First-principles data

compound  symmetry  functional  remark  mixing enthalpy with respect to Cm GeSiN2O and Cm GeSiN2S [meV/atom]
Ge2Si2N4SO  #8  WC  doubtful: it includes the strain energy of another functional's geometry  -47.63